First-principles data

- Si(100)-(2×1):H,NH$_{2}$ with one of each on every dimer and all NH$_{2}$ along the same edge of the row, Si atom (in SiH3; bonded to 3 H, and to N of the surface) of reacted Si2H6 (split into H5NSi (with NH2 from the slab, with no bond to the surface) and SiH3 (on Si)), surface concentration Γ = 0.85 nm⁻²: r²SCAN ΔSCF on r²SCAN+rVV10 geometries (remark: not checked against measurements; other products may be lower) Si 2p3/2 binding energy shift relative to Si bonded to 3 H and Si in gas-phase Si$_{2}$H$_{6}$ -1.17 eV, initial-state Si 2p3/2 binding energy shift with respect to Si bound to 3 H and another Si in gaseous Si$_{2}$H$_{6}$ -0.39 eV, Si 2p3/2 final-state shift vs. Si with 3 H and one Si as nearest neighbors in Si$_{2}$H$_{6}$ vapor -0.78 eV